(V_O + N) complex near the SiO₂/4H-SiC interface, polar faces, in a-SiO₂ 0.9 Å from interface 1, the Si-face 4H-SiC(0001)/a-SiO₂ interface / HISS (remark: one site in one model; one charge is only metastable; its rebonding leaves an atom further out short of a bond; the same calculation in HSE06 missed its lab check) / transition level above valence band of 4H-SiC (+2/+1) -0.15 eV